Simulation summary

r2SCAN predicts that Ti3TaC (C2/m) has a magnetic moment per atom of 0.0 μB per atom.

r2SCAN+DMFT at 600 K with a fixed double counting, paramagnetic gives B18Hf2MnTi6 (R-3m) (double counting: fixed, bands: r2scan, kelvin: 600) a gap in the paramagnetic DMFT spectral function of 0.0 eV, a long-time local moment from DMFT of 1.94 Bohr magnetons and an instantaneous local moment from dynamical mean-field theory of 2.66 Bohr magnetons.

r2SCAN gives As2GeY2 (P3m1) a formation energy per atom of -1.3 eV atom⁻¹.

r2SCAN gives Gd7Ni4Sb7 (R3) a calculated band gap of 0.0 eV.

r2SCAN+rVV10 gives AuBi4NiSn2 (P2_1/m) an atomic volume of 28 Å³/atom.

r2SCAN with spin-orbit coupling gives As2Au2CaSr (Pmma) an E_inv (r2SCAN, negative for inverted bands) of -0.85 eV.

r2SCAN gives AlB2O6Sc (C2/c) a magnetic moment per atom of 0.0 μB per atom.

r2SCAN+U gives the (10-14) surface of CrWO3 (R-3) a surface energy per unit area of 1.7 J m⁻².